First-principles data

reaction dmpd* → CH3C(CH)CHC(CH2)CH3* + H* on Ru(0001), dmpd: 2,4-dimethylpentadienyl by harmonic transition-state theory on RPBE//rev-vdW-DF2 => log10(kf/s⁻¹) at 200 °C 10.5, log10(kf/s⁻¹) at 300 °C 11.0, log10(kf/s⁻¹) at 400 °C 11.3, log10 of the reverse rate constant in s⁻¹ at 300 °C, per site at unit coverages 6.8
elementary step MoO(CH3)Cl* + * → Mo(CH3)Cl* + O* on Mo(110) by harmonic transition-state theory on optB88-vdW//rev-vdW-DF2 (remark: the same calculation in rev-vdW-DF2 missed its lab check on barriers) => log10(kf/s⁻¹) at 200 °C 10.8, log10(kf/s⁻¹) at 300 °C 11.2, log10(kf/s⁻¹) at 400 °C 11.6, log10 of the reverse rate constant in s⁻¹ at 300 °C, per site at unit coverages 4.4
reaction Rh(acac)(CO)2* → Rh(acac)(CO)* + CO* on Rh(111) precovered with 3.8 NH per nm², 1.57 nm² cell, acac: acetylacetonate by harmonic transition-state theory on RPBE//rev-vdW-DF2 (remark: may be too fast, as any rise to the separated fragments isn't counted) => log10(kf/s⁻¹) at 200 °C 9.3, log10(kf/s⁻¹) at 300 °C 10.0, log10(kf/s⁻¹) at 400 °C 10.5, log10 of the reactive sticking coefficient at 300 °C, neglecting site blocking by the layer -7.3
the reaction Ta(CH3)Cl2* → Ta(CH3)Cl* + Cl* on Si-terminated TaSi2(10-12) by harmonic transition-state theory on rev-vdW-DF2 (remark: this method missed its lab check on barriers; the surface itself rearranges) => log10(kf/s⁻¹) at 200 °C 8.1, log10(kf/s⁻¹) at 300 °C 9.0, log10(kf/s⁻¹) at 400 °C 9.6